1. Y3Co4Si4 (Immm): r2SCAN net moment 0.1 μB/atom
2. Ba2YCu3O6F (Pmmm): r2SCAN+U net moment 0.0 μB/atom
3. rhombohedral Hf2Fe9Al8 (R-3m): r2SCAN net moment 0.0 μB/atom
4. Li2FePuO6 (R3): r2SCAN+U net moment 0.6 μB/atom